Calculated properties

Calculations on a zero-bias MIM junction of FE Hf0.5Zr0.5O2(001) (Pca2_1) with Mo(110) on both sides (8 cation planes thick, ordered alloy, at -2% biaxial strain, bcc Mo strained to fit the film, abrupt single-domain model, polarization counted from cubic fluorite, planes counted from the interface that the polarization points away from) with r2SCAN+rVV10 (remark: not checked against measurements) yield an average atoms-in-molecules (AIM) charge per cation in cation layer 7 of 2.66 e and an average atoms-in-molecules (AIM) charge per cation in cation layer 8 of 2.29 e. Calculations on a shorted capacitor of tetragonal (P4mm) BaTiO3 (001) between RuO2-ended SrRuO3(001) electrodes (17 cation planes thick, ending in BaO, cubic perovskite SrRuO3 strained to fit the film, abrupt single-domain model, with La in place of all the outermost cations at its top interface, polarized away from the top interface, planes counted from the interface that the polarization points away from) with r2SCAN+rVV10 (remark: not checked against measurements) yield an average atoms-in-molecules (AIM) charge per cation in cation layer 7 of 1.56 e, an average atoms-in-molecules (AIM) charge per cation in cation layer 8 of 2.29 e, an average atoms-in-molecules (AIM) charge per cation in cation layer 9 of 1.56 e, an average atoms-in-molecules (AIM) charge per cation in cation layer 10 of 2.29 e, an average atoms-in-molecules (AIM) charge per cation in cation layer 11 of 1.56 e and an average atoms-in-molecules (AIM) charge per cation in cation layer 12 of 2.29 e. Calculations on a short-circuited RuO2(100)/Hf0.5Zr0.5O2(001)/RuO2(100) capacitor with a polar Pca2_1 film and O-terminated electrodes (8 cation planes thick, ordered alloy, rutile RuO2 strained to fit the film, abrupt single-domain model, polarization counted from cubic fluorite, planes counted from the interface that the polarization points away from) with r2SCAN+rVV10 (remark: not checked against measurements; the film became distorted at an interface) yield an average atoms-in-molecules (AIM) charge per cation in cation layer 7 of 2.66 e and an average atoms-in-molecules (AIM) charge per cation in cation layer 8 of 2.63 e. Calculations on a zero-bias MIM junction of FE Hf0.5Zr0.5O2(001) (Pca2_1) with Au(111) on both sides (d = 8 cation planes, ordered cation sublattice, fcc Au strained to be commensurate with the film, one domain, abrupt junctions, P referred to cubic fluorite and pointing toward higher plane numbers) with r2SCAN+rVV10 (remark: not checked against measurements; an electrode reconstructed) yield an average atoms-in-molecules (AIM) charge per cation in cation layer 7 of 2.67 e and an average atoms-in-molecules (AIM) charge per cation in cation layer 8 of 2.55 e. Calculations on a shorted capacitor of polar (Pca21) Hf0.5Zr0.5O2 (001) between W(110) electrodes (8 cation planes thick, ordered alloy, bcc W strained to fit the film, abrupt single-domain model, polarization counted from cubic fluorite, with Ti in place of all the outermost cations at its top interface, polarized away from the top interface, planes counted from the interface that the polarization points away from) with r2SCAN+rVV10 (remark: not checked against measurements) yield an average atoms-in-molecules (AIM) charge per cation in cation layer 7 of 2.66 e and an average atoms-in-molecules (AIM) charge per cation in cation layer 8 of 2.29 e. With r2SCAN+rVV10, we obtain for a wurtzite AlN(0001) film sandwiched between two W(110) electrodes under short-circuit boundary conditions (8 cation planes thick, bcc W strained to fit the film, abrupt single-domain model, polarized from bottom to top, with one N moved from the film's outermost layer into the electrode at the top interface, one per 42 Å², neutral cell, planes counted from the interface that the polarization points away from) (remark: not checked against measurements) an average atoms-in-molecules (AIM) charge per cation in cation layer 7 of 2.37 e and an average atoms-in-molecules (AIM) charge per cation in cation layer 8 of 1.98 e. Calculations on a shorted capacitor of polar (Pca21) Hf0.5Zr0.5O2 (001) between Ti-ended TiN(111) electrodes (8 cation planes thick, ordered alloy, rock-salt TiN strained to fit the film, abrupt single-domain model, polarization counted from cubic fluorite, with 1/2 F added for each outermost cation at its top interface, polarized away from the top interface, planes counted from the interface that the polarization points away from) with r2SCAN+rVV10 (remark: not checked against measurements) yield an average atoms-in-molecules (AIM) charge per cation in cation layer 7 of 2.53 e and an average atoms-in-molecules (AIM) charge per cation in cation layer 8 of 1.95 e.